Computed values

| Formula | Space group | Case | Theory | Remark | Lowest eigenvalue of the saddle-point elastic dipole tensor relative to the orientation-averaged ground state (positive for lattice expansion) [eV] | ΔP2 (ΔP1 ≤ ΔP2 ≤ ΔP3), principal values of the saddle-point elastic dipole minus the orientation-averaged ground-state dipole, positive = expansive [eV] | Maximum eigenvalue of the elastic dipole difference P_saddle − ⟨Pgs⟩, with ⟨ ⟩ the average over orientations (positive = expansive) [eV] |
|---|---|---|---|---|---|---|---|
| rutile GeO2 | P42/mnm | Hf migration by the vacancy mechanism, path: the lowest for long-range travel along one line, on Ge's site, paired with a vacancy of Ge, charge -4 | r²SCAN | a rival form or path lies close; not checked against measurements | -9.5 | -1.7 | 24.8 |